crystal	space group	method	calculated least direct gap [eV]	calculated band gap with spin-orbit coupling [eV]	calculated least direct gap with spin-orbit coupling [eV]
tetragonal NaZn$_{2}$InTe$_{4}$	I$\bar{4}$2m	DFT-HSE06	1.92	1.62	1.62